{"formula": "Rh3Ni7", "sg": "C2/m", "case": "-1% equibiaxial strain in (100)", "xc": "PBEsol", "first-shell Rh bond distance (max.) [Å]": 2.588, "strain perpendicular to the (100) plane [%]": 0.777}